Computed values

| crystal | space group | case | functional | result |
|---|---|---|---|---|
| CaAu4Zn2 | I4/mmm | - | DFT-r2SCAN | density 12.46 g/cm^3; energy relative to competing phases -4 meV/atom; cohesive energy per atom 3.17 eV/atom; DOS at E$_F$ 0.29 per eV per atom |
| YAuPb | F-43m | - | HSE06, intrinsic part, bands filled at 300 K | σ$_{SH}$ (HSE06) 92 ħ/e S/cm; HSE06 intrinsic SHC for a spin current polarized along its flow direction 0 ħ/e S/cm |
| BaSn | Pm-3m | - | r²SCAN+rVV10, from the optical spectrum | free-carrier plasma frequency ω$_p$ 5.15 eV |
| tetragonal intermetallic CaPt$_2$Ga$_2$ | I4/mmm | wavelength: 633, thickness: 10 | DFT-PBEsol | mean absorption cross section per unit volume of a small sphere in water at wavelengths from 400 to 700 nm 26.2 μm² per μm³; mean absorption cross section per unit volume of a small sphere in water at wavelengths from 700 to 1350 nm 4.1 μm² per μm³; ⟨ε$_2$^inter⟩ (λ = 800–2500 nm) 33.5 |
| HfTeI | P-1 | - | r²SCAN+rVV10 | volume per atom 31.9 Å3/atom |
| rhombohedral cesium rubidium bromide CsRbBr$_6$ | R-3m | - | DFT-r2SCAN | volume per atom 36.8 Å3/atom |
| monoclinic SrCs$_2$P$_2$O$_7$ | C2/c | - | DFT-r2SCAN | ion-clamped dielectric constant 2.63; lowest Γ-point optical vibrational wavenumber 23 1/cm; highest zone-centre phonon wavenumber with the longitudinal-optical (LO) correction 1185 1/cm |
| NaCu2ZnS3 | R3m | - | DFT-r2SCAN | magnetic moment per atom 0.00 μ_B/atom |
| ZrTiO4 | Pca21 | - | DFT (LDA) | volume per atom 10.3 Å3/atom |
| tetragonal Bi$_2$O$_2$ICl | P4mm | - | r²SCAN+D4 | volume per atom 21.8 Å3/atom |
| rhombohedral K$_2$N$_3$Cl | R-3m | - | r²SCAN+rVV10 | density 1.83 g/cm^3; energy relative to competing phases 33 meV/atom; cohesive energy per atom 3.82 eV/atom |
| InHfTaN4 | Ima2 | start: r²SCAN | GW (G0W0 from r²SCAN) | calculated energy gap 1.70 eV |